First-principles data

In2NAs (R3m) by GGA-PBEsol => formation enthalpy 0.12 eV per atom
tetragonal BaFe2As2 by GGA-PBEsol => formation enthalpy -0.62 eV per atom
Li3YBi2 (P-3m1) by PET-OMAD-S (machine-learned potential) => formation enthalpy -0.72 eV per atom
NiCoS2 (P-3m1) by GGA-PBEsol => formation enthalpy -0.41 eV per atom
In6Ga6AsP2Sb9 (P1) by r²SCAN => formation enthalpy -0.25 eV per atom
Ga2SeS (R3m), 2D form, 1-layer by MACE-MPA-0 (machine-learned potential) (remark: doubtful: it includes the strain energy of another functional's geometry) => formation enthalpy -0.62 eV per atom
MoPI (P63mc), 2D form, 1-layer by MACE-MPA-0 (machine-learned potential) (remark: doubtful: it includes the strain energy of another functional's geometry) => formation enthalpy 0.06 eV per atom
GaAl2P3 (Imm2) by PET-OMat-S (machine-learned potential) => formation enthalpy -0.56 eV per atom
WZ AlAs by r2SCAN+D4 (remark: doubtful: it includes the strain energy of another functional's geometry) => formation enthalpy -0.61 eV per atom; vs lab value: AlAs (F-43m): formation enthalpy = -27.8 kcal/mol (298 K)
Ge4STe3 (Cm) by GGA-PBE => formation enthalpy -0.11 eV per atom
NbGe2 (I4/mmm) by GGA-PBE (remark: doubtful: it includes the strain energy of another functional's geometry) => formation enthalpy -0.26 eV per atom; vs lab value: NbGe2 (hexagonal, P6222): formation enthalpy = -87.1 kJ/mol (298 K, derived from disproportionation temperature and thermodynamic data)
NiCoB2 (P21/m) by r²SCAN => formation enthalpy -0.28 eV per atom
SnGeCSi5 (Cm) by MACE-MPA-0 (machine-learned potential) (remark: doubtful: it relaxed to a cell whose proportions differ from the given one's by over 8%) => formation enthalpy 0.25 eV per atom
Ti3Nb2C2N3 (Imm2) by r2SCAN+rVV10 (remark: doubtful: it includes the strain energy of another functional's geometry) => formation enthalpy -1.35 eV per atom
Ca2Ir3O8 (R-3m) by GGA-PBEsol => formation enthalpy -1.53 eV per atom
Pd4SiGe3 (Pm) by MS2 (remark: doubtful: it includes the strain energy of another functional's geometry) => formation enthalpy -0.51 eV per atom